Computed values

Formula & Case & Method & Remark & C_Q(¹⁷O) [MHz] \\
\hline
am-InGaZnO4 & O atom (bonded to 1 In and 3 Zn; 2.97 Å from the defect) at an O vacancy (charge +2; the missing O was bonded to 1 In, 1 Ga and 1 Zn; nearest metals Ga at 2.1 Å, Zn at 2.1 Å, In at 2.5 Å, Ga at 3.0 Å and Zn at 3.4 Å) & HSE06 on r2SCAN geometries & such values missed their lab check; a learned potential made the glass & 2.22 \\